Neutral antisite Pt on the Ti sublattice in TiPt₂Se₆ (P3̄m1, No. 164) (36-atom cell, from the pure elements) was studied in PBE+D3(BJ), where its formation energy equals 2.65 eV.

Within MACE-MPA-0 (machine-learned potential), a neutral Sn-on-S antisite (next to 2 Sn and 1 Zr) in ZrSnS4 (Imma) (24-atom cell, from the pure elements) is found to have a formation energy of 0.32 eV.

Within DFT (PBE), neutral antisite Ru on the Pt sublattice in Ru₂Pt (Immm, No. 71) (27-atom cell, Ru-rich) (remark: doubtful: it includes the strain energy of another functional's geometry) is found to have a formation energy of 0.20 eV.

A neutral Te self-interstitial in NaSbTe₂ (R3̄m, No. 166) (28-atom cell, from the pure elements) was studied in vdW-DF-C09 (remark: doubtful: it includes the strain energy of another functional's geometry), where its formation energy equals 1.84 eV.

Within MACE-MPA-0 (machine-learned potential), a neutral Ta vacancy in TaNbN2 (P-6m2) (36-atom cell, from the pure elements) is found to have a formation energy of 2.30 eV.

A neutral As vacancy (next to 6 Hf and 3 Ru) in Hf₃Ru₃BiAs₂ (P3, No. 143) (27-atom cell, from the pure elements) was studied in DFT (PBEsol), where its formation energy equals 2.98 eV.

A neutral C vacancy (6-fold site) in rhombohedral Al₄C₃ (under +1.5% of biaxial strain in the (0001) plane, 49-atom cell, Al-rich) was studied in DFT (LDA) (remark: doubtful: it includes the strain energy of another functional's geometry), where its formation energy equals 2.40 eV.

A neutral N vacancy (site 1 of 4) in HfTiN2 (P2/m) (24-atom cell, from the pure elements) was studied in r2SCAN+rVV10 (remark: doubtful: it includes the strain energy of another functional's geometry), where its formation energy equals 3.81 eV.

Within SevenNet-0+D3(BJ) (machine-learned potential), a neutral Al vacancy in AlN (36-atom cell, N-rich) is found to have a formation energy of 6.87 eV.

A neutral Cd vacancy in CdCl2-type CdBr2 (R-3m) (36-atom cell, Br-rich) was studied in vdW-DF-cx (remark: doubtful: it includes the strain energy of another functional's geometry), where its formation energy equals 1.10 eV.

Neutral antisite Au on the In sublattice (11-fold site) in RbAu₄In₆ (P6̄m2, No. 187) (33-atom cell, from the pure elements) was studied in DFT (r2SCAN), where its formation energy equals 0.35 eV.

Within DFT (PBEsol), a neutral Ga vacancy in GaP (32-atom cell, Ga-rich) (remark: doubtful: it includes the strain energy of another functional's geometry) is found to have a formation energy of 4.47 eV.

A neutral Li vacancy (next to 6 Li, 3 N and 1 O) in Li16Nb2N8O (R-3) (27-atom cell, from the pure elements) was studied in DFT (PBEsol) (remark: doubtful: it includes the strain energy of another functional's geometry), where its formation energy equals 2.72 eV.

Within BLYP, a neutral Cr self-interstitial in CrF₃ (R3̄c, No. 167) (32-atom cell, Cr-rich) (remark: doubtful: it includes the strain energy of another functional's geometry) is found to have a formation energy of 2.89 eV.

Within PET-OMat-S (machine-learned potential), a neutral P vacancy (site 2 of 2) in In₅P₃As₂ (Cm, No. 8) (30-atom cell, from the pure elements) is found to have a formation energy of 2.09 eV.

A neutral Mo vacancy in W₄MoN₅ (P6̄m2, No. 187) (40-atom cell, from the pure elements) was studied in DFT (PBE), where its formation energy equals -1.43 eV.

The neutral Cu interstitial in NbVO₅ (Cc, No. 9) (28-atom cell, from the pure elements) was studied in DFT (PBEsol), where its formation energy equals 0.76 eV.

Within MACE-MPA-0 (machine-learned potential), a neutral Al vacancy in InGaAlSb₃ (P3m1, No. 156) (24-atom cell, from the pure elements) is found to have a formation energy of 1.70 eV.

Neutral antisite Nb on the Cu sublattice in NbCu₂ (Fd3̄m, No. 227) (24-atom cell, Cu-rich) was studied in DFT (PBEsol), where its formation energy equals -0.71 eV.

A neutral O vacancy in MgO (Fm-3m) (54-atom cell, Mg-rich) was studied in PBEsol+D3(BJ) (remark: doubtful: it includes the strain energy of another functional's geometry), where its formation energy equals 1.28 eV.

Within MS2, neutral antisite In on the Al sublattice (site 1 of 2) in ScInAl₂N₄ (P2/m, No. 10) (32-atom cell, from the pure elements) (remark: doubtful: it includes the strain energy of another functional's geometry) is found to have a formation energy of 3.91 eV.

A neutral Te self-interstitial in MgCd₃Se₂Te₂ (Pm, No. 6) (32-atom cell, from the pure elements) was studied in DFT (PBEsol), where its formation energy equals 1.46 eV.

Within DFT (r2SCAN), the neutral Cu interstitial in BaSrCd₄P₄ (C2/m, No. 12) (30-atom cell, from the pure elements) is found to have a formation energy of 1.89 eV.

Neutral antisite Al on the Ni sublattice in Ni₄Al₃Sn (Im3̄m, No. 229) (32-atom cell, from the pure elements) was studied in LAK (remark: doubtful: it includes the strain energy of another functional's geometry), where its formation energy equals 1.96 eV.